Calculated properties

crystal & space group & functional & result \\
\hline
ScGaSi & Cmcm & r²SCAN & Sc 3d contribution to N(EF) in states per eV per Sc atom 0.76; Ga 4s contribution to N(EF) in states per eV per Ga atom 0.045; Ga 4p contribution to N(EF) in states per eV per Ga atom 0.40; Si 3p contribution to N(EF) in states per eV per Si atom 0.17 \\
Sc2CeK3S6 & C2/m & r²SCAN & energy above hull (E_hull) 23 meV per atom; E_coh 4.74 eV per atom; D_calc 3.01 g/cm³ \\
TlBr2 & Pnna & r2SCAN+rVV10 shifted to the HSE06 gap & refractive index n (λ → ∞) 2.12; electronic dielectric constant 4.51; optical constant n at 589 nm 2.29; birefringence Δn at long wavelengths 0.013; birefringence Δn at 589 nm 0.017; E_onset (direct absorption, α = 1/μm) 2.67 eV \\
EuFrF3 & Pm-3m & r²SCAN & Eu 5d contribution to N(EF) in states per eV per Eu atom 0.001; Eu 4f contribution to N(EF) in states per eV per Eu atom 1.14; F 2p contribution to N(EF) in states per eV per F atom 0.005 \\
Ba2YAg5Se6 & C2/m & HSE06 & computed direct band gap 2.06 eV; computed band gap with SOC 1.89 eV \\
Ga3IrMg2 & P6_3/mmc & r²SCAN & absorption cross section per unit volume of a small sphere in water from 400 to 700 nm 12 μm²/μm³; absorption cross section per unit volume of a small sphere in water from 700 to 1350 nm 7.0 μm²/μm³ \\
Ga5AgLa & P4/mmm & r²SCAN & La 5d contribution to N(EF) in states per eV per La atom 0.41; La 4f contribution to N(EF) in states per eV per La atom 0.17; Ag 4d contribution to N(EF) in states per eV per Ag atom 0.092; Ga 4s contribution to N(EF) in states per eV per Ga atom 0.087; Ga 4p contribution to N(EF) in states per eV per Ga atom 0.32 \\
AuSr5P & P2_1/m & r²SCAN & shortest Sr–P distance 2.99 Å; shortest Sr–Au distance 3.12 Å \\
SnAu & Fddd & r²SCAN & reflectance (λ = 450 nm) 79 %; reflectance (λ = 550 nm) 80 %; reflectance (λ = 633 nm) 79 %; reflectance (λ = 650 nm) 79 % \\
Pb2CeF8 & C2/m & r2SCAN+rVV10 & electric field gradient Vzz at Pb 14.6 ×10²¹ V/m²; asymmetry parameter η of the Pb EFG tensor 0.75; electric field gradient Vzz at Ce 10.0 ×10²¹ V/m²; asymmetry parameter η of the Ce EFG tensor 0.64 \\
K3IBr2 & P-3m1 & r2SCAN+rVV10 & energy above hull (E_hull) 5 meV per atom; E_coh 3.08 eV per atom; D_calc 2.98 g/cm³; energy of formation including the spin-orbit interaction -1.872 eV per atom \\
Al3Au2IrZrHf2 & Amm2 & r²SCAN & electric field gradient Vzz at Hf -10.6 ×10²¹ V/m²; asymmetry parameter η of the Hf EFG tensor 0.39; magnitude of e²qQ/h at the Hf site 861 MHz; highest ν_NQR(Hf) 182 MHz; electric field gradient Vzz at Zr -4.73 ×10²¹ V/m²; asymmetry parameter η of the Zr EFG tensor 0.63 \\